[LAK on r2SCAN geometries] non-crystalline In–Ga–Zn oxide with [In]:[Ga]:[Zn] = 2:1:2, H atom (neighbours Ga at 1.59 Å (which has 3 O), Zn at 1.76 Å (3 O); nearest O at 2.61 and 2.67 Å) at an O vacancy with one H 3.3 Å away (charge 0; as H on metal; the missing O was bonded to 1 In, 1 Ga and 1 Zn; the metals nearest to the vacant site are In at 1.7 Å, Zn at 2.1 Å, In at 2.2 Å, Ga at 3.4 Å and In at 3.5 Å) (remark: not checked against measurements; a learned potential made the glass; this form is never the stable one in HSE06): ¹H a_iso = 1.1 MHz, principal ¹H hyperfine coupling constant of least magnitude = 0.0 MHz, intermediate-magnitude principal value of the ¹H hyperfine tensor = 0.2 MHz, principal ¹H hyperfine coupling constant of greatest magnitude = 3.2 MHz
[r2SCAN meta-GGA] a-In-Zn-O (cation ratio In:Zn = 1:3), H atom (neighbours Zn at 1.61 Å (which has 3 O), Zn at 1.66 Å (2 O); nearest O at 2.56 and 2.63 Å) at an O vacancy holding one H (charge 0; as H on metal; the missing O was bonded to 1 In and 3 Zn; nearest metals Zn at 1.6 Å, In at 2.1 Å, Zn at 2.1 Å, Zn at 2.1 Å and Zn at 3.1 Å) (remark: not checked against measurements; a learned potential made the glass; it may ionize in a larger cell; this form is never the stable one in HSE06): ¹H a_iso = 163 MHz, principal ¹H hyperfine coupling constant of least magnitude = 161 MHz, intermediate-magnitude principal value of the ¹H hyperfine tensor = 163 MHz, principal ¹H hyperfine coupling constant of greatest magnitude = 167 MHz
[LAK on r2SCAN geometries] amorphous In-Zn oxide (In:Zn = 5:1), H atom (neighbours In at 2.07 Å (which has 5 O), In at 2.15 Å (5 O), In at 2.25 Å (4 O); nearest O at 2.60 and 2.69 Å) at an O vacancy with one H 2.5 Å away (charge 0; as H on metal; the missing O was bonded to 3 In and 1 Zn; the metals nearest to the vacant site are In at 2.0 Å, In at 2.4 Å, In at 2.5 Å, In at 2.5 Å and Zn at 3.7 Å) (remark: not checked against measurements; a learned potential made the glass; it may ionize in a larger cell; this form is never the stable one in HSE06): ¹H a_iso = 74.2 MHz, principal ¹H hyperfine coupling constant of least magnitude = 71.8 MHz, intermediate-magnitude principal value of the ¹H hyperfine tensor = 72.9 MHz, principal ¹H hyperfine coupling constant of greatest magnitude = 78.1 MHz
[LAK on r2SCAN geometries] non-crystalline In–Ga–Zn oxide with [In]:[Ga]:[Zn] = 4:2:3, H atom (neighbours In at 1.89 Å (which has 4 O), In at 1.91 Å (4 O); nearest O at 2.78 and 2.85 Å) at an O vacancy holding one H (charge 0; as H on metal; the missing O was bonded to 3 In; nearest metals In at 2.1 Å, In at 2.2 Å, In at 2.3 Å, Ga at 3.0 Å and Zn at 3.4 Å) (remark: not checked against measurements; a learned potential made the glass; it may ionize in a larger cell; this form is never the stable one in HSE06): ¹H a_iso = 26.5 MHz, principal ¹H hyperfine coupling constant of least magnitude = 23.7 MHz, intermediate-magnitude principal value of the ¹H hyperfine tensor = 24.4 MHz, principal ¹H hyperfine coupling constant of greatest magnitude = 31.5 MHz
[r2SCAN meta-GGA] non-crystalline In–Ga–Zn oxide with [In]:[Ga]:[Zn] = 1:4:1, H atom (neighbours Ga at 1.57 Å (which has 3 O); nearest O at 2.39 and 2.70 Å) at an O vacancy holding one H (charge 0; as H on metal; the missing O was bonded to 3 Ga; nearest metals Ga at 1.8 Å, Ga at 2.1 Å, Ga at 2.3 Å, Zn at 2.8 Å and Ga at 3.1 Å) (remark: not checked against measurements; a learned potential made the glass; this form is never the stable one in HSE06): ¹H a_iso = 5.9 MHz, principal ¹H hyperfine coupling constant of least magnitude = 4.5 MHz, intermediate-magnitude principal value of the ¹H hyperfine tensor = 4.6 MHz, principal ¹H hyperfine coupling constant of greatest magnitude = 8.7 MHz